Computed values

With r2SCAN+rVV10, we obtain for a single H adatom on 1L-MoSe2 a minimum adatom–Mo distance in the ground-state adsorption geometry of 1.86 Å, a height above the topmost atom of the clean surface at the most stable adsorption site of -1.66 Å, a Bader charge at the preferred adsorption site of -0.31 e and an adatom local spin magnetic moment, magnitude, by Hirshfeld analysis at the energetically most favourable site of 0.01 μ_B.